formula  symmetry  case  method  total magnetic moment per atom [μ_B/atom]
WPt2Co  Cmcm  at 6 GPa  v2-sregTM  0.16